{"compound": "GaAs", "system": "Ti migration by the vacancy mechanism, zinc-blende, on Ga's site, paired with a vacancy of Ga, charge -2", "method": "HSE06", "remark": "this method missed its lab check", "migration barrier in all three dimensions [eV]": 1.88}
{"compound": "GaN", "space_group": "P63mc", "system": "Zr migration by the vacancy mechanism, wurtzite, on Ga's site, paired with a vacancy of Ga, charge -2", "method": "HSE06", "energy barrier for three-dimensional migration [eV]": 2.65, "maximum E_saddle among steps that move the dopant [eV]": 0.70}
{"compound": "BeO", "space_group": "P63mc", "system": "Ti migration by the interstitial mechanism, wurtzite, charge +2, unpaired electrons: 2", "method": "HSE06", "2D migration barrier in the (0 0 1) plane [eV]": 1.11}
{"compound": "Li8TaNb7O24", "space_group": "R3", "system": "V(Li) migration, ion charge: 1, path: the easiest", "method": "r2SCAN on a learned potential's paths", "E_mig [eV]": 1.29}